Relaxed structures from a DFT study of the aqueous cleavage of the Ge-O bond of Ge(OH)2F-OSiH3 (a cluster model of SiGe's oxide) by OH⁻; 3 further explicit waters

They can include metastable forms and fragments. Learned potentials proposed many of the starting structures.

An intermediate (1 F, 1 Ge, 12 H, 7 O and 1 Si atoms, charge -1, singlet), relaxed in B3LYP-D4 in a continuum of water:
22
pbc="F F F"
O -0.946 -2.564 -0.998
Ge 0.026 -1.069 -0.739
O -0.223 0.375 -1.652
F 1.493 -1.754 -1.655
O 0.928 -1.021 0.818
Si 2.544 -0.968 1.115
O 0.417 2.482 -0.228
O -2.789 0.905 -1.5
O -1.656 -0.57 0.548
O -0.829 1.548 1.991
H -0.457 -3.158 -1.589
H -0.176 1.295 2.661
H 2.707 -0.573 2.537
H 3.192 -2.289 0.915
H 3.227 0.035 0.259
H 0.208 1.673 -0.801
H -3.257 0.427 -2.2
H -1.806 0.746 -1.676
H -1.366 0.17 1.154
H -2.319 -0.146 -0.047
H 1.384 2.505 -0.164
H -0.301 1.949 1.25

An intermediate (1 F, 1 Ge, 12 H, 7 O and 1 Si atoms, charge -1, singlet), relaxed in B3LYP-D4 in a continuum of water:
22
pbc="F F F"
O -1.245 -0.243 0.253
Ge 0.101 0.036 -1.22
O -1.037 -0.95 -2.202
F 1.173 0.367 -2.698
O -0.219 1.785 -0.988
Si 0.323 3.103 -1.816
O 1.444 -0.697 -0.337
O -0.222 0.659 2.502
O -1.119 -2.713 1.156
O 0.975 -1.559 2.065
H -1.313 -1.218 0.508
H -0.695 -1.03 -3.107
H -0.128 3.091 -3.23
H -0.261 4.289 -1.141
H 1.802 3.214 -1.78
H -0.813 0.589 3.266
H -0.953 0.21 1.107
H 0.319 -0.211 2.484
H -0.877 -3.347 0.465
H -0.234 -2.402 1.57
H 1.728 -1.945 2.534
H 1.251 -1.032 0.611
